DFT results

Cr on Ga's site in wurtzite GaN (space group P63mc) (net spin 2 μB at charge +1 and 3 μB at charge 0) was studied in HSE06 (remark: such barriers missed their lab check, and real ones can be far lower), where its Eb (Marcus), electron capture, q = +1 equals 0.06 eV, its classical h⁺ capture barrier (CCD curve crossing, q_initial = 0) equals 0.64 eV and its Marcus-theory energy barrier to hole capture, initial charge 0 equals 0.51 eV.